| crystal | space group | functional | compression modulus [GPa] |
|---|---|---|---|
| Sc₂Ti₃CN₄ | I4/mmm, no. 139 | r²SCAN | 249 |
| Pd₁₂Ag₆Tl | R3̄, no. 148 | r²SCAN | 149 |